Computed values

## orthorhombic ordered CdPtSi0.5Ge0.5 (space group Pmc21, #26)
GGA-PBEsol results
density of states N(E) averaged over approximately EF ± 0.4 eV: 0.320 states/eV per atom
ΔH_mix relative to CdPtSi (Pnma) and CdPtGe (Pnma): -0.116 meV/atom

## monoclinic Sn2SiSe2S2 (space group Cm, #8)
HSE results
crystal density: 3.811 g cm⁻³
⟨dNN⟩: 2.305 Å
lattice parameter along the a axis: 10.02 Å
unit cell dimension b: 7.839 Å
lattice parameter c: 6.209 Å
β (conventional cell): 119.4 deg

## monoclinic ordered Ta0.375Nb0.625P (space group Cm, #8), point defect V_Nb (q = 0) (site 2 of 5), 32-atom cell, from the pure elements
HSE results
remark: doubtful: it includes the strain energy of another functional's geometry
formation energy E_f: 5.26 eV

## Hf2TiGeO8 (space group P2/m), neutral O vacancy (next to 1 Ge and 2 Hf), 24-atom cell, from the pure elements
GGA-PBEsol results
formation energy E_f: 5.03 eV

## triclinic ordered TiCuAl5.5Ga0.5 (space group P1, #1), far pair
GGA-PBEsol results
density of states N(E) averaged over approximately EF ± 0.4 eV: 0.354 states/eV per atom

## WMoSe3Te (space group P-6m2), neutral Se vacancy (site 1 of 3), 48-atom cell, from the pure elements
r²SCAN results
remark: doubtful: it includes the strain energy of another functional's geometry
formation energy E_f: 3.23 eV

## rhombohedral HgIn4P4S (space group R3m, #160)
HSE results
calculated band gap: 1.13 eV

## orthorhombic Cs2IrOCl5 (space group Cmcm, #63), (001) surface, 12.9 Å film
HISS results
E_vac − E_VBM: 7.89 eV